the reaction SiHCl3* → SiCl3* + H* on Si-terminated IrSi(011) (axes b < a < c) precovered with 3.8 PF3 per nm², 1.57 nm² cell; rev-vdW-DF2; Si-H distance in the transition state (breaking bond): 1.61 Å; magnitude of the transition state's imaginary frequency (rigid slab): 91 cm-1; net Bader charge on the adsorbate in the transition state: 0.04 e; zero-point correction to the forward barrier: -0.04 eV